DFT results

formula, symmetry, system, method, remark, core-level Ag 3d binding-energy shift (relative to Ag on Zn's site at charge -1) [eV], initial-state part of the Ag 3d shift (relative to Ag on Zn's site at charge -1) [eV], final-state (screening) part of the Ag 3d shift (relative to Ag on Zn's site at charge -1) [eV]
zinc-blende ZnS, F-43m, "Ag on Zn's site next to a vacancy of S, charge +1, atom: Ag with 3 S at 2.42 Å, part of the defect", r2SCAN ΔSCF, "such values missed their lab check, which had only other elements", 1.31, 1.19, 0.12